Calculated properties

Calculations on the (100) surface of rutile-type SiO₂ (10.5 Å film) with DFT-PBEsol yield a mean distance to the nearest neighbour of 1.749 Å, a distance between the film's outermost nuclei of 10.24 Å and a shortest distance between two atoms of 1.701 Å. With DFT-PBE, we obtain for the (110) surface of MoNiSi in F4̄3m (5.9 Å film) a mean distance to the nearest neighbour of 2.329 Å, a distance between the film's outermost nuclei of 5.207 Å and a shortest distance between two atoms of 2.227 Å. With MS2, we obtain for a neutral Hf_Zr center (site 2 of 2) in ordered Hf₀.₂₅Zr₀.₇₅O₂ in I4̄2m (24-atom cell, from the pure elements) (remark: doubtful: it includes the strain energy of another functional's geometry) a defect formation energy of -0.13 eV. Calculations on KAlTe₂ in I4/mcm with DFT-PBEsol yield a volume of 31.2 Å³ per atom. Calculations on a neutral V_Ge center (site 4 of 5) in GeC in P3m1 (30-atom cell) with hybrid DFT (HSE06) yield a computed gap between filled and empty levels of 0.717 eV and a largest spin moment on one atom of 0.473 μB. Calculations on the (10-10) surface of BaTaS3 in P63/mmc (18.0 Å film) with PET-OMat-S (machine-learned potential) yield a surface energy of 0.16 J/m². With hybrid DFT (HSE06), we obtain for a 2D sheet of CrCl₃ an ionization potential of 8.39 eV. Calculations on the (100) surface of Ta₂NbAl₉ in C2/m (6.8 Å film) with DFT-PBE (remark: doubtful: it includes the strain energy of another functional's geometry) yield a surface energy of 1.76 J/m². Calculations on a neutral Se_Te center in Mo₂S₂SeTe in P3m1 (24-atom cell, from the pure elements) with DFT (LDA) (remark: doubtful: it includes the strain energy of another functional's geometry) yield a defect formation energy of -1.03 eV. Calculations on TaWSi4 in Cmmm with DFT-PBE yield a density of states within about 0.2 eV of the Fermi level of 0.228 states/eV per atom. Calculations on the (100) surface of ordered Zr₀.₅Ti₀.₅N in Pmmn (7.7 Å film) with DFT-PBE yield a surface energy of 2.35 J/m². Calculations on HfSiZrTiO₈ in Pmm2 with vdW-DF-cx yield an energy of formation of -3.24 eV per atom. Calculations on the (112̄0) surface of CdGeN₂ in P3m1 (6.6 Å film) with DFT-PBEsol yield a surface energy of 0.71 J/m². Calculations on ThSb in Fm-3m with r²SCAN+rVV10 yield a density of states within about 0.2 eV of the Fermi level of 0.693 states/eV per atom and a mean Fermi velocity of 6.406 10⁵ m/s. With DFT-PBE, we obtain for the (100) surface of Al₂BN₃ in Cmc2₁ (13.4 Å film) a surface energy of 2.59 J/m². Calculations on the (100) surface of IrNiSi₂ in Pmn2₁ (5.2 Å film) with MACE-MPA-0 (machine-learned potential) yield a surface energy of 1.90 J/m². With DFT-PBE, we obtain for Cs₂AgGaCl₆ in P3̄m1 a bulk modulus of 10 GPa. With r²SCAN+SOC, we obtain for the (0001) surface of Ni₂In₃ in P3̄m1 (21.5 Å film) (remark: doubtful: it includes the strain energy of another functional's geometry) a surface energy of 1.20 J/m². With MACE-MPA-0 (machine-learned potential), we obtain for HfGeO4 in C2/m an energy of formation of -2.69 eV per atom. Calculations on Al2InGa3Sb6 in P31m with DFT-PBEsol (remark: doubtful: the k-mesh, or the interpolation on it, may be too coarse) yield an elastic Debye temperature of 229.7 K. Calculations on ordered AlAs₀.₂₅P₀.₇₅ in P6₃mc with GFN1-xTB (tight binding) yield a highest zone-centre vibration of the computed cell of 388.2 cm⁻¹ and an energy of mixing from AlAs and AlP in the P63mc structure of -22.41 meV/atom. Calculations on the (110) surface of alpha-CuInSe₂ (8.3 Å film) with AM05 (remark: doubtful: it includes the strain energy of another functional's geometry) yield a surface energy of 0.39 J/m². Calculations on a neutral Oᵢ center in L12 Fe₃Ni in Pm3̄m (32-atom cell) with DFT-PBEsol yield a largest shift of a host atom of 0.142 Å. With PET-OMat-S (machine-learned potential), we obtain for a Ta_Ti center in Ti₂AlC MAX phase (1 in 16) a substitution energy of 0.15 eV. With DFT-PBEsol, we obtain for a 2D sheet of W₃Te₂Se₄ an electron affinity of 3.48 eV. With DFT-PBE, we obtain for Ba₄Zr₂HfPbO₁₂ in I4/mmm (remark: doubtful) a mean electron mass of 0.48 electron masses. Calculations on PtCo₃Al₄ in P4/mmm with SevenNet-l3i5 (machine-learned potential) yield an energy of formation of -0.73 eV per atom. With DFT-PBEsol, we obtain for WMo₂ in Cmmm a volume of 15.4 Å³ per atom. With PET-MAD-S 1.6 (machine-learned potential), we obtain for the (100) surface of GeSi5 in Imm2 (7.8 Å film, hydrogen-capped) a surface energy relative to the bulk and H2 molecules of 0.265 J/m². Calculations on L12 Ni3Fe in Pm-3m with DFT-PBE yield an energy of formation of -0.09 eV per atom. Calculations on the (100) surface of CaAg in Cmcm (8.2 Å film) with DFT-PBE yield a mean distance to the nearest neighbour of 2.987 Å, a distance between the film's outermost nuclei of 5.951 Å and a shortest distance between two atoms of 2.845 Å. Calculations on MgSnP₂ in I4̄2d with DFT-PBE yield a lattice constant a of 5.935 Å and a lattice constant c of 11.60 Å.